Computed values

| Crystal | System | Method | Remark | ¹⁷O quadrupolar coupling constant C_Q [MHz] | Quadrupolar asymmetry parameter η_Q |
|---|---|---|---|---|---|
| amorphous InGaZnO₄ cooled from the melt at 3 K/ps | O atom (bonded to 1 Ga and 3 Zn; 3.35 Å from the defect) at an O vacancy (charge +2; the missing O was bonded to 2 In and 1 Zn; nearest metals In at 2.2 Å, Zn at 2.5 Å, Ga at 2.9 Å, In at 3.4 Å and Zn at 3.5 Å) | r2SCAN | such values missed their lab check; a learned potential made the glass | 2.93 | 0.43 |